Computed values

r2SCAN on HSE06 geometries gives the point defect Mg_Si in 4H-SiC (space group No. 186) (4H polytype, charge 0, spin 1, on the quasi-cubic site of Si, about Cs symmetry, nucleus: C with 4 Si at 1.88 to 1.90 Å, 2.89 Å from the atom with the most spin, mean of 2 alike) (remark: in a test radical the isotropic part was over 25% off the all-electron value) an isotropic HFCC for ¹³C of 8.44 MHz and an anisotropic ¹³C HFC A_aniso (A∥ = A_iso + 2A_aniso) of 3.38 MHz.
PBEsol on HSE06 geometries gives the point defect F_C in C (space group No. 227) (charge -2, spin 1/2, about Cs symmetry, nucleus: C with 4 C at 1.46 to 1.55 Å, 1.46 Å from the atom with the most spin) an isotropic HFCC for ¹³C of -15.3 MHz, an anisotropic ¹³C HFC A_aniso (A∥ = A_iso + 2A_aniso) of 0.91 MHz and a spin-up minus spin-down electron count in the atom's Voronoi cell of 0.002 electrons.